DFT results

We ran r2SCAN+rVV10 on KF (100) on top of Si (110), lattice match 2 and found that its work of interfacial separation is 0.549 J/m^2, its shortest interatomic distance across the interface is 1.70 angstrom and its interface dipole potential step ΔV is -3.11 eV.